Simulation summary

r²SCAN, by a search for non-collinear orders run on LiMnInS3 (R3m) finished: M_tot (noncollinear) = 0.00 μB per formula unit
r²SCAN, by a search for non-collinear orders run on low-temperature phase manganese bismuthide finished: M_tot (noncollinear) = 3.95 μB per formula unit
r²SCAN+U, by a search for non-collinear orders run on MnScAlO4 (R3m) finished: M_tot (noncollinear) = 0.00 μB per formula unit
r²SCAN, by a search for non-collinear orders run on TlMn2ScSe4 (No. 164) finished: M_tot (noncollinear) = 0.00 μB per formula unit
r²SCAN+U, by a search for non-collinear orders run on MgMnTc2O6 (No. 146) finished: M_tot (noncollinear) = 1.64 μB per formula unit
r²SCAN, by a search for non-collinear orders run on B2 MnZn (No. 221) finished: M_tot (noncollinear) = 2.29 μB per formula unit
r²SCAN, by a search for non-collinear orders run on NaMn2InS4 (No. 164) finished: M_tot (noncollinear) = 0.00 μB per formula unit
r²SCAN, by a search for non-collinear orders run on MnIrSi (No. 62) finished: M_tot (noncollinear) = 0.00 μB per formula unit
r²SCAN, by a search for non-collinear orders run on MgFe2As2 (No. 13) finished: M_tot (noncollinear) = 0.00 μB per formula unit